Bi$_{2}$Pt$_{4}$Sb$_{2}$Ti$_{3}$(101) surface (I$\bar{4}$2m), Bi-terminated, with Pt beneath, from the bulk band edges; HSE; electron affinity: 3.61 eV
C$_{14}$H$_{8}$N$_{2}$O$_{6}$U(01$\bar{2}$) surface (P$\bar{1}$), O-terminated, with H beneath, from the bulk band edges; HSE; electron affinity: 4.14 eV
Na$_{3}$O$_{3}$Sb(310) surface (I$\bar{4}$3m), terminated by Na (out of NaO), with Na (out of NaO), O (out of NaO), O (out of NaO), a half layer of Na$_{2}$O$_{2}$, Sb (out of NaSb), Na (out of NaO), O (out of NaO) and Sb beneath, from the bulk band edges; HSE; electron affinity: 0.50 eV
Cl$_{9}$Cr$_{2}$Cs$_{3}$(10$\bar{1}$0) surface (P6$_{3}$/mmc), terminated by a half layer of Cs, with Cl beneath, from the bulk band edges; r2SCAN+U+rVV10; electron affinity: 3.61 eV
C$_{6}$H$_{8}$Cl$_{2}$CuN$_{2}$(001) surface (C2/m), terminated by 2 H, with 2 H beneath, from the bulk band edges; HSE; electron affinity: 2.88 eV
B$_{14}$CaMg(010) surface (Imma), CaMg-terminated, with B beneath, from the bulk band edges; HSE; electron affinity: 2.21 eV
CrS$_{3}$Th(001) surface (Pnma), terminated by 2 S, with S beneath, from the bulk band edges; HSE; electron affinity: 3.10 eV
O$_{2}$RbYb(10$\bar{1}$4) surface (R$\bar{3}$m), O-terminated, with RbYb beneath, from the bulk band edges; HSE; electron affinity: -0.25 eV
AsO$_{4}$P(100) surface (Pnma), terminated by O (out of PO), with P (out of PO) and 2 O beneath, from the bulk band edges; HSE; electron affinity: 3.87 eV
BaGe4O9 (P321), (10-11) surface, ending in half a plane of O over Ge2O3, from the bulk band edges; r²SCAN; electron affinity: 3.76 eV
GaCr(BO3)2 (R-3), (10-14) surface, ending in 2 O over GaCrB2O2, from the bulk band edges; HSE; electron affinity: 3.35 eV
ordered In$_{0.75}$Al$_{0.25}$Sb(210) surface (P$\bar{4}$3m), Sb-terminated, with 2 In beneath, from the bulk band edges; HSE; electron affinity: 3.69 eV
AgGaSeTe(010) surface (Cc), GaSe-terminated, with AgTe beneath, from the bulk band edges; HSE; electron affinity: 4.38 eV
chalcopyrite As$_{2}$BeSi(101) surface (I$\bar{4}$2d), terminated by a half layer of As, with Be beneath, from the bulk band edges; r²SCAN; electron affinity: 3.58 eV
F$_{4}$PdSr(100) surface (I4/mcm), terminated by 2 F, with SrPd beneath, from the bulk band edges; r²SCAN; electron affinity: 4.86 eV
FO$_{4}$PV(110) surface (C2/c), terminated by a half layer of V, with O beneath, from the bulk band edges; r2SCAN+U; electron affinity: 7.24 eV
CsO$_{2}$Sb(11$\bar{1}$) surface (C2/c), O-terminated, with Sb beneath, from the bulk band edges; r²SCAN; electron affinity: 2.14 eV
Ba$_{2}$InO$_{6}$Ru(0001) surface (P$\bar{3}$m1), terminated by a half layer of In, with 3 O beneath, from the bulk band edges; HSE; electron affinity: 2.91 eV
anti-Ruddlesden-Popper Ca4Sb2O (I4/mmm), (101) surface, ending in half a plane of CaO over Ca, from the bulk band edges; HSE; electron affinity: 1.46 eV
N$_{2}$NaNb(0001) surface (R$\bar{3}$m), terminated by a half layer of Na, with N beneath, from the bulk band edges; r²SCAN (remark: The ionisation energy lies outside the usual range, so it may be wrong); electron affinity: -0.13 eV
CuBS2 (P21), (100) surface, ending in S over Cu, from the bulk band edges; HSE; electron affinity: 4.11 eV
Ba$_{2}$F$_{6}$Ni(101) surface (I4/mmm), terminated by a half layer of F, with Ba beneath, from the bulk band edges; r2SCAN+U; electron affinity: 2.20 eV
Rb$_{2}$UO$_{2}$Cl$_{4}$·2H$_{2}$O(1$\bar{1}$0) surface (P$\bar{1}$), O-terminated, with H beneath, from the bulk band edges; HSE; electron affinity: 3.65 eV
ordered Mg$_{0.25}$Zn$_{0.75}$O(010) surface (Pmn2$_{1}$), Zn$_{2}$O$_{2}$-terminated, with MgZnO$_{2}$ beneath, from the bulk band edges; HSE; electron affinity: 4.03 eV